Within GGA-PBEsol, GaAlP$_{2}$ (No. 166) (ε$_{biax}$ = +3% in the (0001) plane) is found to have a lattice constant a of 3.952 Å, a lattice constant c of 38.30 Å, a density of 3.051 g/cm³, a mean distance to the nearest neighbour of 2.323 Å, a shortest distance from Al to its first shell of neighbours of 2.426 Å and a longest distance from Al to its first shell of neighbours of 2.590 Å.